{"compound": "Al2AsP", "space_group": "P3m1", "system": "Sn_P center (site 2 of 2), 1-in-8 replacement", "method": "DFT-LDA", "lattice parameter a [Å]": 3.929, "cell length c [Å]": 13.03, "average nearest-neighbor distance at the 4-coordinate dopant site [Å]": 2.583, "volumetric strain based on volume per atom [%]": 2.249}
{"compound": "ScRh3B", "space_group": "R-3m", "method": "DFT (PBEsol)", "lattice parameter a [Å]": 5.758, "cell length c [Å]": 7.054}
{"compound": "Ag2F", "space_group": "P-3m1", "system": "O_F center, 1-in-9 replacement", "method": "DFT-LDA", "lattice parameter a [Å]": 2.908, "cell length c [Å]": 5.581, "average nearest-neighbor distance at the 6-coordinate dopant site [Å]": 2.313, "volumetric strain based on volume per atom [%]": -0.465}
{"compound": "CdZnO2", "space_group": "Cm", "method": "DFT (PBE)", "lattice parameter a [Å]": 12.67, "cell parameter along the b axis [Å]": 3.449, "cell length c [Å]": 8.279}
{"compound": "InGa2AlO6", "space_group": "R3", "system": "Hg_In center, 1-in-4 replacement", "method": "DFT (PBE)", "lattice parameter a [Å]": 5.137, "cell length c [Å]": 13.80, "average nearest-neighbor distance at the 6-coordinate dopant site [Å]": 2.318, "volumetric strain based on volume per atom [%]": 0.809}
{"compound": "Fe3Sn", "space_group": "Fm-3m", "method": "DFT (PBEsol)", "lattice parameter a [Å]": 5.915}
{"compound": "In2Sb2Se3Te3", "space_group": "Imm2", "method": "DFT (PBEsol)", "lattice parameter a [Å]": 4.207, "cell parameter along the b axis [Å]": 5.938, "cell length c [Å]": 21.95, "D_calc [g/cm³]": 6.620, "mean nearest-neighbour (NN) spacing [Å]": 2.908, "mean Sb–neighbor distance (6 nearest neighbors) [Å]": 3.006}
{"compound": "scheelite ZrGeO4", "method": "DFT (PBEsol)", "lattice parameter a [Å]": 4.863, "cell length c [Å]": 10.52, "D_calc [g/cm³]": 6.081, "mean nearest-neighbour (NN) spacing [Å]": 1.838, "closest atom–atom distance [Å]": 1.778, "experiment": "a = 4.87, c = 10.57 Å (scheelite type)"}